crystal & symmetry & case & method & remark & result \\
\hline
Sn3CdS4 & Pm-3m & -0.8% biaxial strain in the (001) plane & revTPSS & - & density of states within about 0.2 eV of the Fermi energy 0.149 states/eV per atom \\
CsBe4Sb3 & P4/mmm & - & PBEsol+D3(BJ) & - & density of states within about 0.2 eV of the Fermi energy 0.059 states/eV per atom \\
hexagonal Ba$_{4}$Pt$_{2}$AuZn & P-6m2, #187 & - & DFT-HSE06 & - & density of states within about 0.2 eV of the Fermi energy 0.552 states/eV per atom \\
monoclinic NiLi$_{2}$CuO$_{4}$ & P2/m, #10 & - & DFT-r2SCAN & - & density of states within about 0.2 eV of the Fermi energy 0.260 states/eV per atom; spin polarisation near the Fermi level 9.26 %; largest atomic spin magnetic moment 0.914 μB \\
AlAs2GaN4 & I-4 & - & DFT-r2SCAN & - & density of states within about 0.2 eV of the Fermi energy 0.207 states/eV per atom \\
trigonal Ca$_{2}$Au$_{2}$AsSb & P3m1, #156 & +2% biaxial strain in the (0001) plane & DFT-HSE06 & - & density of states within about 0.2 eV of the Fermi energy 0.036 states/eV per atom \\
ZrCu6Al & P4/mmm & on the lattice of ZrPt6Al & DFT-PBEsol & - & density of states within about 0.2 eV of the Fermi energy 0.598 states/eV per atom; polycrystalline shear modulus in the Voigt-Reuss-Hill approximation 18.70 GPa; Hill Young's modulus E$_{H}$ 51.26 GPa; single-crystal elastic constant C11 81.02 GPa; single-crystal elastic constant C12 73.04 GPa; single-crystal elastic constant C13 52.38 GPa \\
cubic UGe$_{3}$ & Pm-3m, #221 & - & HISS & - & density of states within about 0.2 eV of the Fermi energy 0.614 states/eV per atom; average band velocity magnitude at E$_{F}$ 4.963 10⁵ m/s \\
hexagonal VRu$_{3}$ & P6$_{3}$/mmc, #194 & +5.4% shear strain between [0001] and [11-20] & DFT (LDA) & - & density of states within about 0.2 eV of the Fermi energy 1.300 states/eV per atom \\
orthorhombic HfTiV$_{2}$N$_{4}$ & Pmm2, #25 & - & DFT-PBEsol & - & density of states within about 0.2 eV of the Fermi energy 0.608 states/eV per atom \\
MgZn3Se2Te2 & Cmmm & - & DFT-PBEsol & - & density of states within about 0.2 eV of the Fermi energy 0.333 states/eV per atom \\
tetragonal ZrTiPd$_{2}$ & P4/mmm, #123 & -1% biaxial strain in the (001) plane & DFT-PBEsol & - & density of states within about 0.2 eV of the Fermi energy 0.986 states/eV per atom; average band velocity magnitude at E$_{F}$ 3.566 10⁵ m/s; strain energy 1.379 meV atom⁻¹; mean biaxial stress (tension positive) -1.069 GPa \\
TiO & P-62m & +1.5% biaxial strain in the (0001) plane, other dimensions held & AM05 & doubtful: the average over energy may be far from the value at the Fermi level itself, and can even change the other way & density of states within about 0.2 eV of the Fermi energy 0.172 states/eV per atom \\
ScGa3N2As2 & Cm & at 3 GPa & DFT-PBEsol & - & density of states within about 0.2 eV of the Fermi energy 0.120 states/eV per atom \\
orthorhombic TaNb$_{2}$Cr$_{2}$N$_{5}$ & Imm2, #44 & at 15 GPa & DFT-r2SCAN & - & density of states within about 0.2 eV of the Fermi energy 0.382 states/eV per atom; spin polarisation near the Fermi level -0.65 %; largest atomic spin magnetic moment 2.444 μB \\
tetragonal Ni$_{2}$Al$_{3}$ & I4/mmm, #139 & - & rMS-RPBEl & - & density of states within about 0.2 eV of the Fermi energy 0.265 states/eV per atom \\